Computed values

ordered Zr3Sn0.5Si0.5 [Pm-3] | DFT (LDA) | formation energy: -0.42 eV/atom